[DFT-PBEsol] Cs2PbSn2Te4 [C2/m], (010) surface, 6.6 Å film: surface energy = 0.32 J/m²
[DFT-HSE06] SrLaNiO4(100) [I4mm], t_film = 3.8 Å: largest spin moment on one atom = 0.901 μB
[MACE-MPA-0 (machine-learned potential)] V5Mo3 [P4/mmm]: lowest optical phonon at the zone centre (negative if imaginary) = 64.15 cm⁻¹
[DFT-HSE06] Sn5Te6 [C2/m], phosphorus substituting for tellurium (site 1 of 2), sublattice concentration 1/18: density of states within about 0.4 eV of the Fermi level = 0.431 states/eV per atom
[PET-OMat-S (machine-learned potential)] Nb6RuAu [Pm-3], neutral niobium vacancy, 32-atom cell, chemical potentials of the pure elements: formation energy = 2.60 eV
[DFT-r2SCAN] NaAgGaAlO4 [I-4]: mean electron effective mass = 0.36 electron masses
[optB88-vdW] MgTeMoO6 [P21212]: mean electron effective mass = 1.64 electron masses
[DFT-PBEsol] SrAu5Zn, film, in (100) orientation,, ≈11 Å thick, Au → Pd substitution at the outermost Au sites: work function = 4.26 eV
[HSE03] Zr2In [C2/m], (001) surface, 13.8 Å film: density of states within about 0.2 eV of the Fermi level = 0.795 states/eV per atom
[DFT-r2SCAN] SrAg3Ga9 [P-1], neutral gallium vacancy (5-fold site), 26-atom cell, chemical potentials of the pure elements (remark: doubtful: a label or description may not fit the structure that was computed): formation energy = 0.10 eV
[PET-OMat-S (machine-learned potential)] SrCd6Zn3Ag [P-6m2]: bulk modulus = 48 GPa
[DFT-r2SCAN] ScZrRu2(110) [Fm-3m], t_film = 6.8 Å: surface energy = 2.39 J/m²
[DFT (LDA)] Pb5SSe2Te2 [I4mm], (100) surface, 9.3 Å film: ionization potential = 4.78 eV
[DFT-r2SCAN] Zr3Ti3GeSi2 [P31m], neutral Zr vacancy, 27-atom cell: mean outward shift of the defect site's first shell of neighbours = -0.015 Å, largest shift of a host atom = 0.115 Å
[DFT-PBEsol] Ag2AlBS4 [C2] (remark: doubtful: it relaxed to a cell whose proportions differ from the given one's by over 8%): volume = 18.1 Å³ per atom
[DFT-PBEsol] In2Sn5(100) [Immm], t_film = 8.4 Å: work function = 4.06 eV
[DFT-r2SCAN] Hf2ZnSi, film, in (010) orientation,, approximately 9 Å thick, indexed in the ordered unit cell, with Cd on the outermost Zn sites: work function = 4.20 eV
[DFT-HSE06] Zr3ZnP [Cmcm] (remark: doubtful: it includes the strain energy of another functional's geometry): formation energy = -0.73 eV per atom
[r2SCAN+SOC] Y8PTe4Se3 [R-3m], neutral helium at an interstitial site, 32-atom cell, chemical potentials of the pure elements (remark: doubtful: it includes the strain energy of another functional's geometry): formation energy = 1.65 eV
[r2SCAN+rVV10] Mg2ZnBN3 [P6_3/mmc], lithium substituting for zinc, sublattice concentration 1/6 (remark: doubtful): net spin moment of the cell = 0.194 μB, largest spin moment on one atom = 0.048 μB
[N12] SrPtNiGa2 [Cmme]: density of states within about 0.4 eV of the Fermi level = 0.525 states/eV per atom
[DFT (LDA)] Ca5Cu2In [Fmmm], zinc substituting for indium, sublattice concentration 1/4: density of states within about 0.4 eV of the Fermi level = 0.696 states/eV per atom
[HSE06+D3(BJ)] Sc2Bi3SbTe9 [P1], neutral antisite antimony on the bismuth sublattice (site 3 of 3), 30-atom cell, chemical potentials of the pure elements (remark: doubtful: it includes the strain energy of another functional's geometry): formation energy = 0.36 eV
[r2SCAN+D3(BJ)+SOC] InGa6As3Sb4 [Imm2], neutral As vacancy (site 1 of 3), 28-atom cell, from the pure elements (remark: doubtful: it includes the strain energy of another functional's geometry): formation energy = 3.10 eV